Calculated properties

Crystal & Space group & System & Theory & Ground-state partial charge on carbon from Bader analysis [e] \\
\hline
alpha-quartz SiO$_2$ & P3$_2$21 & C–Ga complex ($\mathrm{C_{Si}}$–$\mathrm{Ga_{Si}}$), charge -1, atom: C with 4 O at 1.33 to 1.43 Å, part of the defect & DFT (r2SCAN) & 2.30 \\